orthorhombic Mg3Pd3Zn2 (Immm) was studied in PET-MAD-S 1.6 (machine-learned potential), where its enthalpy of formation equals -0.58 eV atom⁻¹.
Within r²SCAN+D3(BJ), HfTeSe4 (C2/m) is found to have a unit-cell edge length a of 13.99 Å, a b-axis lattice constant of 3.831 Å, a length of lattice vector c of 6.793 Å, a density of 6.452 g cm⁻³, an average nearest-neighbor distance ⟨d_NN⟩ of 2.701 Å and an average nearest-neighbor distance around Se (CN = 3) of 2.734 Å.
Within DFT-r2SCAN, tetragonal Cs2Li2SeTe (P4mm) is found to have a calculated band gap E_g of 2.72 eV.
HfRh2Cu (Fm-3m) was studied in optB86b-vdW, where its density of states N(E) averaged over approximately E_F ± 0.2 eV equals 0.849 states/eV per atom and its average Fermi velocity equals 2.847 10⁵ m/s.
Within DFT-HSE06, cubic LiNbOsGe (F-43m) is found to have a calculated smallest direct gap of 2.092 eV and an orientationally averaged effective hole mass (harmonic average) of 0.427 m_0.
hexagonal BaMgCu (P-6m2) was studied in BLYP, where its enthalpy of formation equals -0.16 eV atom⁻¹.
Within DFT-r2SCAN, tetragonal Hf3ZrGe4Sb4 (I4mm) (at 2 GPa) is found to have a unit-cell edge length a of 5.349 Å, a length of lattice vector c of 17.16 Å, a density of 9.500 g cm⁻³, an average nearest-neighbor distance ⟨d_NN⟩ of 2.816 Å, a shortest Hf–neighbor distance in the first coordination shell of 2.849 Å and a distance from hafnium to the furthest atom in its first coordination sphere of 3.120 Å.
cubic CdSn (Pm-3m) was studied in DFT-r2SCAN, where its density of states N(E) averaged over approximately E_F ± 0.2 eV equals 0.465 states/eV per atom and its average Fermi velocity equals 12.87 10⁵ m/s.
Within DFT-r2SCAN, hexagonal K4Na2PSb (P-6m2) is found to have an orientationally averaged effective hole mass (harmonic average) of 0.683 m_0.
Be2Pb2P3Sb (C2) was studied in LAK (remark: doubtful: it includes the strain energy of another functional's geometry), where its enthalpy of formation equals 0.02 eV atom⁻¹.
hexagonal Zr3NbC2N2 (P-6m2) was studied in DFT-r2SCAN, where its enthalpy of formation equals -1.33 eV atom⁻¹.
Within DFT-PBEsol, trigonal In2Al4P5As (P3m1) is found to have a single-crystal elastic constant C13 of 42.26 GPa, a single-crystal elastic constant C33 of 148.1 GPa, a single-crystal elastic constant C44 of 33.94 GPa, a Poisson's ratio (Voigt–Reuss–Hill average) of 0.283, an empirical Vickers hardness estimate of 5.893 GPa and a longitudinal sound velocity v_l (polycrystalline) of 6.068 km/s.
Within HSE12s, tetragonal YAg2GaS4 (I-4) (using the ScAg2GaS4 cell parameters) (remark: without LO-TO splitting) is found to have a top zone-centre optical mode of 371 cm-1.
Within rSCAN, TaMoAsP (Imm2) (on the lattice of TaNbAsP) is found to have a density of states N(E) averaged over approximately E_F ± 0.2 eV of 0.382 states/eV per atom and an average Fermi velocity of 4.731 10⁵ m/s.
Within MS0, La2GeTiO6 (R-3) is found to have a conduction-band effective mass of 0.72 m_0.
Within GFN1-xTB (tight binding), tetragonal Al3PAs2 (I-4m2) is found to have a lowest q = 0 optical phonon frequency ν_opt (minus sign if imaginary) of 62.26 cm-1.